Relaxed structures from a DFT study of Y on Ga's site at the perfect basal screw dislocation in GaN (P63mc)

They can include metastable forms and reference structures, such as a clean host or a free molecule. Learned potentials proposed many of the starting structures, and made any amorphous part.

The defect in the dipole's cell (Ga287N288Y, charge +2), relaxed in r2SCAN:
576
Lattice="16.6421 -15.5336 1.5917 16.5744 15.5336 -1.592 0 0 12.7345" pbc="T T T"
N 23.268 7.444 -0.675
Ga 10.363 8.088 -0.634
N 12.204 7.45 -0.482
Ga 21.431 8.092 -0.513
N 21.436 10.044 -0.492
Ga 12.219 10.651 -0.491
N 21.427 4.871 -0.41
Ga 12.218 5.5 -0.424
N 17.739 7.455 -0.41
Ga 15.9 8.088 -0.403
N 15.902 10.037 -0.403
Ga 17.741 10.677 -0.396
Ga 21.398 2.921 -0.264
N 15.905 4.861 -0.321
Ga 17.741 5.506 -0.33
N 17.739 12.628 -0.318
Ga 15.902 13.262 -0.293
N 12.204 2.262 -0.19
Ga 15.894 2.913 -0.155
N 17.725 2.271 -0.149
N 15.915 -0.32 0.124
N 21.376 -0.336 0.132
Ga 17.741 0.323 0.086
Ga 12.237 0.317 0.178
Ga 23.185 0.31 0.185
N 3.865 2.274 0.213
Ga 29.741 2.905 0.237
N 17.761 -2.908 0.303
Ga 15.924 -2.271 0.291
N 12.244 -2.915 0.391
Ga 21.437 -2.285 0.374
N 10.427 -0.321 0.379
Ga 12.242 -4.864 0.497
Ga 10.412 -2.268 0.539
N 25.993 2.195 0.483
Ga 23.295 -4.881 0.618
N 23.265 -2.943 0.551
Ga 7.606 2.904 0.555
N 7.614 4.852 0.606
N 10.404 -5.495 0.665
Ga 26.041 5.504 0.657
N 27.008 -5.489 0.933
Ga 6.7 -4.847 0.945
N 9.43 7.444 0.941
Ga 24.198 8.093 0.894
N 6.692 -2.89 0.97
Ga 27.035 -2.318 1.009
Ga 24.199 2.897 1.034
N 24.215 4.849 0.993
Ga 9.442 5.491 0.957
N 27.097 -0.419 1.058
N 20.502 7.459 1.093
Ga 13.138 8.079 1.118
N 13.144 10.025 1.107
Ga 20.506 10.679 1.116
N 28.87 -2.944 1.207
Ga 4.855 -2.271 1.18
N 9.393 2.246 1.238
N 13.146 4.859 1.191
Ga 20.502 5.511 1.184
N 14.977 7.448 1.188
Ga 18.663 8.093 1.176
N 18.666 10.043 1.187
Ga 14.98 10.671 1.19
Ga 6.645 0.35 1.322
N 18.665 4.868 1.268
Ga 14.984 5.5 1.258
N 14.982 12.622 1.283
Ga 18.662 13.265 1.282
N 4.841 -0.319 1.397
Ga 28.852 0.297 1.404
N 20.476 2.269 1.375
Ga 13.137 2.913 1.392
Ga 18.648 2.919 1.422
N 32.546 -0.321 1.469
Ga 1.155 0.327 1.49
N 14.968 2.269 1.452
N 15.002 -13.266 1.749
N 18.654 -0.322 1.705
Ga 14.995 0.32 1.702
Ga 20.47 0.328 1.691
Ga 18.682 -12.613 1.763
N 24.036 -0.386 1.841
N 13.171 -0.322 1.784
N 28.795 2.253 1.825
Ga 4.795 2.926 1.843
N 18.698 -10.664 1.92
Ga 15.015 -10.033 1.938
N 15.005 -2.909 1.9
Ga 18.68 -2.273 1.887
N 13.179 -10.68 2.018
Ga 20.534 -10.025 2
N 15.007 -8.082 2.002
Ga 18.692 -7.443 2.008
N 18.691 -5.493 1.992
Ga 15.008 -4.86 1.995
N 20.517 -2.911 1.976
Ga 13.169 -2.273 1.956
Ga 9.441 0.318 1.963
N 6.594 2.244 2.024
Ga 26.997 2.984 2.034
N 20.532 -8.078 2.089
Ga 13.168 -7.444 2.074
N 13.17 -5.495 2.083
Ga 20.531 -4.864 2.052
N 24.24 -5.487 2.246
N 9.463 -2.902 2.171
Ga 24.171 -2.293 2.151
N 27 4.903 2.212
Ga 6.663 5.49 2.186
N 9.462 -8.081 2.254
Ga 24.236 -7.446 2.288
Ga 9.471 -4.855 2.269
N 7.633 -5.486 2.515
Ga 26.072 -4.829 2.51
N 23.269 7.453 2.506
Ga 10.365 8.09 2.543
N 26.05 -2.846 2.601
Ga 7.639 -2.256 2.552
N 10.388 4.85 2.588
Ga 23.271 5.502 2.594
N 12.204 7.45 2.702
Ga 21.431 8.095 2.671
N 21.436 10.047 2.692
Ga 12.219 10.66 2.691
N 3.925 -2.902 2.771
Ga 29.787 -2.277 2.824
N 7.687 -0.309 2.763
Y 25.941 0.334 2.837
N 23.23 2.251 2.769
Ga 10.378 2.908 2.826
N 21.431 4.873 2.774
Ga 12.218 5.5 2.76
N 17.74 7.455 2.774
Ga 15.901 8.088 2.78
N 15.903 10.038 2.78
Ga 17.742 10.678 2.787
Ga 21.407 2.928 2.927
N 15.906 4.862 2.863
Ga 17.743 5.507 2.854
N 17.74 12.629 2.866
Ga 15.903 13.264 2.891
N 29.788 -0.323 3.002
Ga 3.905 0.338 3.036
N 12.203 2.262 2.993
N 17.727 2.272 3.037
Ga 15.895 2.914 3.03
N 2.083 -0.317 3.056
Ga 31.616 0.32 3.075
N 17.761 -13.26 3.333
N 15.918 -0.318 3.311
Ga 17.746 0.326 3.28
Ga 23.122 0.348 3.339
Ga 15.929 -12.618 3.352
N 21.36 -0.332 3.351
Ga 12.236 0.317 3.362
N 3.864 2.274 3.396
Ga 29.749 2.916 3.42
N 15.939 -10.669 3.517
Ga 17.775 -10.026 3.518
N 17.763 -2.905 3.492
Ga 15.925 -2.269 3.476
N 21.465 -10.658 3.593
Ga 12.263 -10.013 3.63
N 17.77 -8.077 3.594
Ga 15.931 -7.443 3.592
N 15.931 -5.492 3.589
Ga 17.769 -4.857 3.576
N 12.244 -2.914 3.575
Ga 21.435 -2.284 3.572
N 10.427 -0.321 3.562
N 12.244 -8.069 3.678
Ga 21.462 -7.446 3.692
N 21.462 -5.494 3.663
Ga 12.242 -4.864 3.681
Ga 10.411 -2.268 3.723
N 26.034 2.442 3.686
Ga 7.605 2.904 3.738
Ga 10.397 -7.447 3.834
N 10.403 -5.493 3.849
Ga 23.298 -4.855 3.818
N 23.276 -2.9 3.773
N 7.614 4.853 3.788
N 23.302 -8.089 3.858
Ga 26.048 5.498 3.859
N 27.012 -5.487 4.106
Ga 6.7 -4.846 4.129
Ga 9.442 5.492 4.139
N 9.432 7.445 4.121
Ga 24.201 8.092 4.081
N 6.691 -2.89 4.154
N 24.205 4.891 4.185
Ga 27.06 -2.269 4.28
Ga 24.221 2.946 4.258
N 20.503 7.461 4.277
Ga 13.137 8.083 4.302
N 13.142 10.03 4.29
Ga 20.505 10.68 4.3
N 28.878 -2.93 4.394
Ga 4.855 -2.271 4.363
N 9.392 2.246 4.421
N 13.147 4.858 4.374
Ga 14.983 5.501 4.441
Ga 20.504 5.513 4.37
N 14.977 7.45 4.371
Ga 18.664 8.093 4.359
N 18.666 10.043 4.37
Ga 14.981 10.671 4.374
Ga 6.644 0.35 4.504
N 18.667 4.871 4.452
N 14.987 12.62 4.469
Ga 18.662 13.266 4.466
N 27.17 -0.357 4.581
N 4.84 -0.319 4.58
N 14.968 2.269 4.636
N 20.478 2.277 4.56
Ga 13.137 2.913 4.575
Ga 18.65 2.922 4.606
N 32.545 -0.318 4.652
Ga 1.157 0.328 4.672
Ga 28.919 0.327 4.66
N 15.005 -13.264 4.93
Ga 18.683 -12.612 4.945
N 18.666 -0.317 4.9
Ga 14.995 0.321 4.887
Ga 20.482 0.342 4.912
N 13.171 -0.322 4.969
N 28.836 2.278 5.017
Ga 4.795 2.926 5.026
N 18.699 -10.662 5.103
Ga 15.017 -10.029 5.123
N 15.005 -2.907 5.085
Ga 13.168 -2.273 5.14
Ga 18.682 -2.269 5.077
N 24.35 -0.294 5.066
Ga 9.44 0.317 5.146
N 13.18 -10.668 5.199
Ga 20.535 -10.022 5.182
N 15.01 -8.078 5.186
Ga 18.694 -7.441 5.191
N 18.694 -5.49 5.176
Ga 15.009 -4.857 5.18
Ga 20.533 -4.859 5.241
N 20.518 -2.905 5.171
N 6.593 2.244 5.207
Ga 27.019 2.976 5.232
N 20.534 -8.074 5.272
Ga 13.172 -7.437 5.261
N 13.171 -5.489 5.268
N 9.465 -8.079 5.442
N 24.241 -5.495 5.429
N 9.462 -2.901 5.355
Ga 24.257 -2.252 5.355
N 27.009 4.908 5.427
Ga 6.663 5.488 5.37
Ga 24.234 -7.45 5.471
Ga 9.471 -4.855 5.454
N 7.633 -5.486 5.7
Ga 26.078 -4.861 5.691
Ga 7.638 -2.255 5.736
N 23.268 7.46 5.697
Ga 10.367 8.08 5.729
N 26.067 -2.913 5.791
N 10.388 4.85 5.771
Ga 23.269 5.511 5.786
N 7.686 -0.309 5.946
N 23.219 2.257 5.935
Ga 12.219 5.498 5.943
N 12.207 7.447 5.885
Ga 21.43 8.097 5.856
N 21.435 10.049 5.876
Ga 12.213 10.665 5.874
N 3.925 -2.9 5.955
Ga 29.797 -2.271 6.016
Ga 10.377 2.908 6.009
N 15.906 4.863 6.046
N 21.432 4.878 5.962
Ga 17.742 5.507 6.038
N 17.74 7.456 5.957
Ga 15.901 8.089 5.964
N 15.904 10.038 5.964
Ga 17.743 10.677 5.971
Ga 26.121 0.341 6.06
Ga 21.412 2.929 6.113
N 17.743 12.628 6.051
Ga 15.906 13.263 6.078
N 2.083 -0.316 6.24
N 29.841 -0.325 6.227
Ga 3.905 0.338 6.22
N 12.203 2.262 6.176
N 17.725 2.274 6.219
Ga 15.894 2.915 6.212
Ga 31.647 0.325 6.278
N 17.763 -13.26 6.516
Ga 15.933 -12.616 6.535
N 15.92 -0.318 6.496
N 21.468 -0.316 6.52
Ga 12.235 0.317 6.545
Ga 17.747 0.328 6.467
Ga 23.284 0.352 6.537
N 3.865 2.274 6.579
Ga 29.766 2.92 6.61
N 15.94 -10.667 6.7
Ga 17.776 -10.025 6.701
N 17.762 -2.905 6.676
Ga 15.925 -2.269 6.661
N 10.425 -0.321 6.746
N 21.464 -10.659 6.775
Ga 12.266 -10.012 6.822
N 17.772 -8.076 6.778
Ga 15.932 -7.442 6.777
N 15.932 -5.492 6.773
N 21.471 -5.489 6.846
Ga 17.77 -4.856 6.76
N 12.243 -2.914 6.759
Ga 21.464 -2.271 6.751
N 26.019 2.254 6.793
N 12.247 -8.066 6.862
Ga 21.465 -7.443 6.876
Ga 12.243 -4.864 6.867
N 23.303 -2.884 6.944
Ga 10.41 -2.269 6.907
Ga 7.605 2.902 6.92
N 23.303 -8.092 7.041
Ga 10.4 -7.445 7.019
N 10.404 -5.491 7.034
Ga 23.308 -4.845 6.995
N 7.613 4.85 6.971
Ga 26.051 5.512 7.044
N 27.016 -5.502 7.292
Ga 6.7 -4.845 7.313
N 6.692 -2.889 7.338
Ga 9.441 5.488 7.323
N 9.43 7.44 7.305
Ga 24.2 8.097 7.268
Ga 27.029 -2.269 7.422
Ga 24.219 2.907 7.422
N 24.222 4.859 7.364
Ga 4.855 -2.271 7.547
N 20.502 7.461 7.461
Ga 13.137 8.083 7.484
Ga 18.663 8.094 7.543
N 13.14 10.032 7.471
Ga 20.506 10.68 7.484
N 28.86 -2.92 7.572
N 27.066 -0.328 7.633
N 9.393 2.246 7.604
N 13.147 4.857 7.557
N 18.665 4.869 7.635
Ga 14.983 5.501 7.625
Ga 20.502 5.514 7.553
N 14.976 7.45 7.554
N 18.666 10.044 7.555
Ga 14.979 10.671 7.557
Ga 6.644 0.35 7.688
N 20.475 2.272 7.735
N 14.98 12.621 7.651
Ga 18.664 13.265 7.651
N 4.841 -0.319 7.764
N 32.56 -0.321 7.85
Ga 28.874 0.316 7.814
N 14.967 2.269 7.818
Ga 13.136 2.912 7.758
Ga 18.65 2.92 7.788
Ga 1.165 0.328 7.863
N 15.022 -13.26 8.12
Ga 18.683 -12.612 8.13
N 18.69 -0.317 8.071
Ga 14.992 0.321 8.069
Ga 20.521 0.335 8.071
N 13.168 -0.322 8.152
N 28.822 2.263 8.188
Ga 4.795 2.924 8.21
N 18.699 -10.663 8.287
Ga 15.023 -10.028 8.309
N 15.003 -2.909 8.267
N 20.529 -2.904 8.342
Ga 13.167 -2.273 8.324
Ga 18.691 -2.269 8.255
N 24.306 -0.31 8.316
Ga 9.44 0.317 8.33
N 13.189 -10.667 8.389
Ga 20.535 -10.023 8.365
N 15.011 -8.078 8.371
Ga 13.171 -7.442 8.448
Ga 18.695 -7.441 8.374
N 18.697 -5.49 8.358
Ga 15.008 -4.86 8.364
Ga 20.537 -4.858 8.42
N 6.594 2.244 8.391
Ga 26.995 2.91 8.385
N 20.535 -8.075 8.453
N 13.17 -5.493 8.454
N 9.463 -2.901 8.54
N 9.463 -8.074 8.63
N 24.242 -5.497 8.608
Ga 9.471 -4.854 8.638
Ga 24.249 -2.258 8.552
N 26.996 4.852 8.592
Ga 6.662 5.485 8.552
Ga 24.234 -7.452 8.652
N 7.633 -5.483 8.885
Ga 26.079 -4.864 8.869
Ga 7.638 -2.256 8.92
N 23.269 7.447 8.877
Ga 10.367 8.076 8.911
N 26.067 -2.914 8.959
N 10.388 4.849 8.955
Ga 23.272 5.494 8.963
Ga 21.432 8.093 9.039
N 3.927 -2.901 9.139
N 7.686 -0.309 9.13
N 23.204 2.245 9.114
N 21.43 4.874 9.142
Ga 12.22 5.497 9.126
N 12.207 7.445 9.067
N 17.739 7.455 9.141
Ga 15.9 8.088 9.147
N 15.903 10.037 9.147
N 21.437 10.046 9.06
Ga 12.212 10.66 9.058
Ga 29.786 -2.277 9.195
Ga 26.051 0.312 9.187
Ga 10.378 2.907 9.194
N 15.904 4.862 9.229
Ga 17.741 5.507 9.22
Ga 17.742 10.677 9.155
N 17.74 12.628 9.233
Ga 21.402 2.925 9.291
Ga 15.903 13.262 9.259
N 2.09 -0.318 9.427
N 29.803 -0.329 9.385
Ga 3.909 0.338 9.406
N 12.203 2.262 9.36
N 17.723 2.272 9.398
Ga 15.893 2.914 9.394
Ga 31.623 0.319 9.453
Ga 17.748 0.325 9.635
N 17.767 -13.26 9.704
Ga 15.937 -12.617 9.726
N 15.92 -0.319 9.673
N 21.442 -0.325 9.71
Ga 12.235 0.317 9.729
Ga 15.926 -2.271 9.841
Ga 23.249 0.343 9.757
N 3.867 2.274 9.765
Ga 29.747 2.908 9.791
N 15.942 -10.669 9.888
Ga 17.777 -10.026 9.886
Ga 17.77 -4.858 9.941
N 12.243 -2.915 9.943
N 17.762 -2.907 9.852
Ga 21.455 -2.278 9.934
N 10.426 -0.321 9.93
N 21.464 -10.66 9.958
Ga 12.255 -10.033 10.002
N 12.24 -8.083 10.046
N 17.772 -8.077 9.96
Ga 15.932 -7.444 9.961
N 15.932 -5.494 9.956
N 21.466 -5.497 10.028
N 25.997 2.234 9.971
Ga 21.464 -7.449 10.058
Ga 12.242 -4.865 10.051
N 23.291 -2.903 10.126
Ga 10.411 -2.268 10.091
Ga 7.606 2.904 10.105
N 23.302 -8.097 10.222
Ga 10.399 -7.446 10.206
N 10.404 -5.494 10.219
Ga 23.304 -4.858 10.177
N 7.614 4.852 10.156
Ga 26.049 5.482 10.218
Ga 24.202 8.086 10.448
N 27.015 -5.507 10.473
Ga 6.7 -4.846 10.498
N 6.692 -2.89 10.523
N 24.215 4.849 10.546
Ga 9.443 5.489 10.509
N 9.433 7.441 10.492
Ga 27.021 -2.287 10.59
Ga 24.203 2.898 10.595
N 20.501 7.459 10.644
Ga 4.855 -2.271 10.732
N 27.045 -0.343 10.736
N 13.146 4.858 10.742
Ga 20.5 5.511 10.735
N 14.976 7.449 10.739
Ga 13.137 8.079 10.667
Ga 18.662 8.093 10.726
N 13.141 10.026 10.653
N 18.666 10.043 10.738
Ga 14.979 10.669 10.741
Ga 20.505 10.678 10.667
N 28.856 -2.926 10.757
N 9.393 2.246 10.789
N 18.663 4.869 10.818
Ga 14.983 5.5 10.809
N 14.982 12.618 10.833
Ga 18.662 13.265 10.834
N 4.842 -0.319 10.95
Ga 6.646 0.35 10.873
N 20.465 2.27 10.917
Ga 13.137 2.912 10.942
N 32.553 -0.322 11.022
Ga 1.16 0.326 11.042
Ga 28.851 0.301 10.985
N 14.968 2.269 11.002
Ga 18.643 2.92 10.97
N 18.661 -0.322 11.248
Ga 14.994 0.32 11.249
Ga 20.481 0.331 11.243
N 15.007 -13.265 11.301
Ga 18.685 -12.613 11.316
N 13.17 -0.322 11.334
N 15.004 -2.91 11.45
Ga 18.682 -2.273 11.435
N 28.804 2.248 11.374
Ga 4.796 2.925 11.395
N 18.7 -10.664 11.472
Ga 15.015 -10.033 11.492
Ga 20.536 -10.026 11.549
N 18.692 -5.495 11.541
Ga 15.007 -4.862 11.546
N 20.515 -2.916 11.519
Ga 13.168 -2.273 11.507
N 24.28 -0.329 11.497
Ga 9.441 0.318 11.514
N 13.179 -10.679 11.572
N 15.007 -8.082 11.554
N 20.533 -8.079 11.636
Ga 13.167 -7.451 11.631
Ga 18.693 -7.444 11.558
N 13.17 -5.5 11.637
Ga 20.531 -4.866 11.601
N 6.594 2.244 11.575
Ga 26.974 2.879 11.579
N 9.462 -2.901 11.723
Ga 24.234 -2.28 11.73
Ga 6.664 5.488 11.739
N 9.465 -8.096 11.81
Ga 24.234 -7.463 11.834
N 24.238 -5.514 11.788
Ga 9.47 -4.854 11.821
N 26.985 4.828 11.777
Ga 26.072 -4.877 12.047
N 7.635 -5.491 12.067
N 26.054 -2.933 12.126
Ga 7.639 -2.255 12.104
N 10.388 4.849 12.14
Ga 23.268 5.491 12.145
N 3.925 -2.902 12.322
N 7.688 -0.309 12.315
Ga 26.042 0.255 12.318
N 23.196 2.232 12.296
Ga 29.787 -2.281 12.378
Ga 10.378 2.908 12.378
N 29.813 -0.331 12.547
N 2.084 -0.317 12.609
Ga 3.906 0.338 12.589
Ga 31.625 0.319 12.628
N 17.762 -13.261 12.886
Ga 15.93 -12.619 12.906
N 15.939 -10.671 13.069
N 21.465 -10.659 13.144
Ga 17.775 -10.028 13.069
N 17.771 -8.079 13.145
Ga 15.931 -7.445 13.144
N 15.93 -5.495 13.14
Ga 17.769 -4.86 13.124
Ga 12.245 -10.043 13.185
N 12.236 -8.091 13.23
Ga 21.46 -7.455 13.243
N 21.456 -5.507 13.212
N 23.302 -8.092 13.412
Ga 10.398 -7.447 13.383
